Calculated properties

PBEsol ΔSCF on r2SCAN+rVV10 geometries gives a surface O atom (bonded to 2 Hf, and to Al of the adsorbate; 0.1 Å above the adsorbate-free surface's top heavy atom; O-Hf 1.98 to 2.39 Å, O-adsorbate Al 1.79 Å) beside reacted AlEt3 (split into C4H10Al (on Hf and O) and C2H5 (on Hf)) on clean (001) face of HfO$_{2}$ in the monoclinic phase (at a coverage of 0.95/nm²) (remark: its lab check passed, but had no case like this; the surface is metastable, as it has a lower form; other products may be lower) a core-level O 1s binding energy (from the vacuum level of the adsorbate-free surface, calibrated to one measured line) of 535.68 eV and a core-level O 1s binding-energy shift (relative to the substrate's own line) of -0.50 eV.
r2SCAN ΔSCF on r2SCAN+rVV10 geometries gives an O atom (bonded to P, and to 2 Mo of the surface) of intact adsorbed BuPO3H2 on bare Mo(110) surface (at a coverage of 0.65/nm²) (remark: its lab check passed, but had no case like this) a core-level O 1s binding energy (from the Fermi level, calibrated to one measured line) of 532.39 eV.
HSE06 ΔSCF on r2SCAN+rVV10 geometries gives a surface O atom (bonded to Zn, and to Ta of the adsorbate; 0.6 Å above the adsorbate-free surface's top heavy atom) beside the adsorbed product of the step O-H* + Ta(NMe2)5 → O-Ta(NMe2)4* + HNMe2 on hydroxylated w-ZnO(0001) with a bridging OH coverage of 5.6 nm⁻² (at a coverage of 0.92/nm²) (remark: its lab check passed, but had no case like this; the slab has an unscreened polarization field; the slab's own field lowers the top's lines by roughly 0.2 eV against the substrate's; the product may have lower forms) a core-level O 1s binding energy (from the vacuum level of the adsorbate-free surface, calibrated to one measured line) of 532.13 eV and a core-level O 1s binding-energy shift (relative to the substrate's own line) of -0.98 eV.
PBEsol ΔSCF on r2SCAN+rVV10 geometries predicts that an O atom (in C4H12O4Ti; bonded to C and Ti; one of 2 alike) of reacted Ti(OMe)4 (turned into C4H13O5Ti (with OH from the slab, on Si)) on dimerized Si(100) (2×1) fully covered by OH/H pairs, one per dimer, with the OH groups in line along one side of the row (at a coverage of 0.85/nm²) (remark: its lab check passed, but had no case like this; the surface is metastable, as it has a lower form; other products may be lower) has a core-level O 1s binding energy (from the vacuum level of the adsorbate-free surface, calibrated to one measured line) of 536.30 eV.
r2SCAN ΔSCF on r2SCAN+rVV10 geometries predicts that an O atom (in C4H10AlO; bonded to C and Al) of reacted AlMe2(OiPr) (split into C4H10AlClO (with Cl from the slab, with no bond to the surface) and CH3 (on Ge)) on chlorine-passivated Si$_{0.5}$Ge$_{0.5}$(100)-2×1 surface (one Cl on each dimer atom) (at a coverage of 0.82/nm²) (remark: its lab check passed, but had no case like this; one random arrangement of the alloy; other products may be lower) has a core-level O 1s binding energy (from the vacuum level of the adsorbate-free surface, calibrated to one measured line) of 536.32 eV.
r2SCAN ΔSCF on r2SCAN+rVV10 geometries gives a surface O atom (bonded to 3 W, and to Mo of the adsorbate; 0.1 Å above the adsorbate-free surface's top heavy atom) beside the adsorbed product of the step MoO2Cl2 → MoO2Cl* + Cl* on W(110), with half a layer of O in threefold hollows (2×1) (coverage 0.88 per nm²) (remark: its lab check passed, but had no case like this; the product may have lower forms) a core-level O 1s binding energy (from the Fermi level, calibrated to one measured line) of 531.00 eV.
PBEsol ΔSCF on r2SCAN+rVV10 geometries gives a surface O atom (bonded to Si, and to Zr of the adsorbate; 0.3 Å below the adsorbate-free surface's top heavy atom) beside the adsorbed product of the step O-Zr(NEtMe)3* + NH3 → O-Zr(NH2)(NEtMe)2* + HNEtMe (earlier: Zr(NEtMe)4 binds at O-H and loses NEtMe as HNEtMe) on α-cristobalite SiO$_{2}$ (101) with silanol number α$_{OH}$ = 4.9 nm⁻² (single silanols) (at a coverage of 0.61/nm²) (remark: its lab check passed, but had no case like this; the product may have lower forms) a core-level O 1s binding energy (from the vacuum level of the adsorbate-free surface, calibrated to one measured line) of 536.27 eV and a core-level O 1s binding-energy shift (relative to the substrate's own line) of -1.67 eV.
PBEsol ΔSCF on r2SCAN+rVV10 geometries predicts that a surface O atom (bonded to 2 H and 2 La; donating 2 H bonds to O; 0.3 Å above the adsorbate-free surface's top heavy atom) beside reacted HCl (split into Cl (on La) and H (on O)) on hydroxylated h-La$_{2}$O$_{3}$(0001) with 10.0 OH nm⁻² (at a coverage of 0.83/nm²) (remark: its lab check passed, but had no case like this; one of several forms of this termination; the surface is metastable, as it has a lower form; other products may be lower; a little less sure, as it converged slowly) has a core-level O 1s binding energy (from the vacuum level of the adsorbate-free surface, calibrated to one measured line) of 536.06 eV.
r2SCAN ΔSCF on r2SCAN+rVV10 geometries gives a surface O atom (bonded to H and 2 Al, and to Zr of the adsorbate; donating an H bond to O; 1.2 Å below the adsorbate-free surface's top heavy atom) beside intact adsorbed Zr(NEtMe)4 on amorphous Al2O3 with 7.2 OH per nm² (coverage 0.45 per nm²) (remark: its lab check passed, but had no case like this; one small patch, and a learned potential made the glass; the surface is metastable, as it has a lower form; at best metastable, as a reacted form is lower; a bond of the surface opens) a core-level O 1s binding energy (from the vacuum level of the adsorbate-free surface, calibrated to one measured line) of 537.24 eV, a core-level O 1s binding-energy shift (relative to the substrate's own line) of 1.21 eV, an initial-state part of the O 1s shift (relative to the substrate's own line) of 1.10 eV and a final-state (screening) part of the O 1s shift (relative to the substrate's own line) of 0.11 eV.
PBEsol ΔSCF on r2SCAN+rVV10 geometries predicts that a surface O atom (bonded to 2 Zr, and to Si of the adsorbate; 0.1 Å above the adsorbate-free surface's top heavy atom) beside reacted SiMe2Cl2 (split into C2H6ClSi (on O and Zr) and Cl (on Zr)) on clean ($\bar{1}$11) face of ZrO$_{2}$ in the monoclinic phase (at a coverage of 0.75/nm²) (remark: its lab check passed, but had no case like this; other products may be lower) has a core-level O 1s binding energy (from the vacuum level of the adsorbate-free surface, calibrated to one measured line) of 536.31 eV and a core-level O 1s binding-energy shift (relative to the substrate's own line) of 0.97 eV.
r2SCAN ΔSCF on r2SCAN+rVV10 geometries gives a surface O atom (bonded to H and 2 Ti; level with the adsorbate-free surface's top heavy atom) beside the adsorbed product of the step H2O → OH* + H* (H2O dissociates at a bond to H) on clean rutile-TiO$_{2}$(110) slab (at a coverage of 0.87/nm²) (remark: the product may have lower forms) a core-level O 1s binding energy (from the vacuum level of the adsorbate-free surface, calibrated to one measured line) of 537.32 eV, a core-level O 1s binding-energy shift (relative to the substrate's own line) of 1.27 eV, an initial-state part of the O 1s shift (relative to the substrate's own line) of -0.02 eV and a final-state (screening) part of the O 1s shift (relative to the substrate's own line) of 1.29 eV.
HSE06 ΔSCF on r2SCAN+rVV10 geometries predicts that a surface O atom (bonded to H and Al, and to Si of the adsorbate; donating an H bond to O; level with the adsorbate-free surface's top heavy atom; one of 2 alike) beside intact adsorbed SiCl4 on AlN(10$\bar{1}$0) surface with every topmost Al capped by one OH and every topmost N by one H (at a coverage of 1.08/nm²) (remark: its lab check passed, but had no case like this; the surface is metastable, as it has a lower form; at best metastable, as a reacted form is lower) has a core-level O 1s binding energy (from the vacuum level of the adsorbate-free surface, calibrated to one measured line) of 537.62 eV.
r2SCAN ΔSCF predicts that an O atom (bonded to 2 Hf at 1.97 to 2.12 Å and 1 La at 2.25 Å; bonded to the added La; 4.4 Å into the monoclinic HfO2(010) from the electrode's outer plane) at La on Hf's site (2.8 Å into the monoclinic HfO2(010) from the electrode's outer plane) in a stack of m-HfO$_{2}$(010) with TiN(001) top and bottom electrodes and 3.7 additional O atoms per nm² (remark: atoms' shifts narrowly missed their lab check; one small model of the interface; the oxide's binding energies are probably too high) has a core-level O 1s binding energy (from the Fermi level, calibrated to one measured line) of 530.07 eV.
RPBE ΔSCF on r2SCAN+rVV10 geometries predicts that an O atom (bonded to C and Si, and to Ta of the surface; O-C 1.44 Å, O-Si 1.70 Å, O-surface Ta 2.23 Å) of intact adsorbed Si(OEt)4 on clean, distorted cubic TaN(100) surface (at a coverage of 0.65/nm²) (remark: its lab check passed, but had no case like this; the thin slab distorts; the surface is metastable, as it has a lower form; the slab is probably too thin, so it may be 0.4 eV off; the hole is probably overscreened in this small cell) has a core-level O 1s binding energy (from the Fermi level, calibrated to one measured line) of 533.84 eV.
HSE06 ΔSCF on r2SCAN+rVV10 geometries predicts that a surface O atom (bonded to 2 H and Ta; donating an H bond to O; 2.0 Å below the adsorbate-free surface's top heavy atom) beside reacted SiH2Cl2 (split into ClH2Si (on O) and Cl (on Ta)) on amorphous Ta2O5 with 4.7 OH per nm² (coverage 0.79 per nm²) (remark: its lab check passed, but had no case like this; one small patch, and a learned potential made the glass; the surface is metastable, as it has a lower form; other products may be lower) has a core-level O 1s binding energy (from the vacuum level of the adsorbate-free surface, calibrated to one measured line) of 539.17 eV and a core-level O 1s binding-energy shift (relative to the substrate's own line) of 3.86 eV.
r2SCAN ΔSCF on r2SCAN+rVV10 geometries predicts that a surface O atom (bonded to Ga and In, and to Sn of the adsorbate; 0.4 Å below the adsorbate-free surface's top heavy atom) beside the adsorbed product of the step O-SnMe(NMe2)2* + H2O → O-SnMe(NMe2)(OH)* + HNMe2 (earlier: SnMe(NMe2)3 binds at O-H and loses NMe2 as HNMe2) on a-InGaZnO$_{4}$ (6.9 OH/nm²) (at a coverage of 0.86/nm²) (remark: its lab check passed, but had no case like this; one small patch, and a learned potential made the glass; the surface is metastable, as it has a lower form; the product may have lower forms) has a core-level O 1s binding energy (from the vacuum level of the adsorbate-free surface, calibrated to one measured line) of 535.05 eV, a core-level O 1s binding-energy shift (relative to the substrate's own line) of 0.50 eV, an initial-state part of the O 1s shift (relative to the substrate's own line) of 0.24 eV and a final-state (screening) part of the O 1s shift (relative to the substrate's own line) of 0.26 eV.